Computed values

HfZrS4, ultrathin sheet, +0.8% uniaxial strain along a shortest lattice vector / LDA / CBM depth below vacuum: 5.52 eV